Simulation summary

ZrF4 (001) (P21/c), film thickness 15.3 Å; DFT (PBEsol); valence band maximum below the vacuum level: 9.9 eV
IrAlO4 (100) (Cmmm), film thickness 9.3 Å; r2SCAN-L (remark: doubtful: it includes the strain energy of another functional's geometry); surface energy γ: 2.5 J/m²
Sc4Ir2Rh (0001) (R-3m), film thickness 14.6 Å; v2-sregTM; electronic density of states near the Fermi level (within about 0.2 eV): 0.571 states/eV per atom
CrIr2Zn (P4/mmm), neutral interstitial H (H_i), 32-atom host supercell; DFT (r2SCAN); maximum host-atom displacement Δr_max: 0.089 Å
Ba3In2Bi4, (010) film, about 7 Å thick (on the ordered crystal's own axes), with Al for the outermost In; HSE12s; calculated direct band gap: 0.562 eV
BaWO4 (C2/c), O-site Ge (Ge_O), sublattice concentration 1/16; hybrid DFT (HSE06); calculated largest gap near EF: 2.002 eV; calculated HOMO-LUMO energy gap ΔEHL: 1.843 eV
ZrIrPt2 (P4/mmm); hybrid DFT (HSE06); electronic density of states near the Fermi level (within about 0.4 eV): 0.440 states/eV per atom
GaAl3Sb4 (Amm2), Sb-site Te (Te_Sb) (next to 4 Al), sublattice concentration 1/16; r2SCAN+D4; calculated largest gap near EF: 0.864 eV; calculated HOMO-LUMO energy gap ΔEHL: 0.000 eV
GaSn2Sb (110) (I-42d), film thickness 9.0 Å; DFT (PBEsol) (remark: doubtful); electronic density of states near the Fermi level (within about 0.2 eV): 0.191 states/eV per atom
CuSnBiTe3 (P21/m); DFT (LDA); calculated bandgap energy: 0.0 eV
Ce3Rh2 (R-3), (0001) surface, 10.6 Å film; DFT (PBEsol); surface energy γ: 1.1 J/m²
GaAl4N5 (Cm); hybrid DFT (HSE06); unit cell dimension a: 10.30 Å; b-axis lattice constant: 3.107 Å; cell parameter along the c axis: 7.606 Å
Sc3Se2S2 (001) (C2/m), film thickness 6.4 Å; DFT (PBEsol); workfunction: 4.4 eV
Cu2InAlSSe3 (P1), P substituting for S, 1 in 4; DFT (r2SCAN); calculated largest gap near EF: 0.798 eV; calculated HOMO-LUMO energy gap ΔEHL: 0.000 eV
Sc3In5 (Cmmm), neutral Sc-on-In antisite (Sc_In) (site 3 of 3), Sc-rich limit, 32-atom supercell; DFT (r2SCAN); defect formation energy: -0.4 eV
Ba2Pt4InSn (P-3m1), (10-10) surface, 12.0 Å film; HSE12; workfunction: 3.4 eV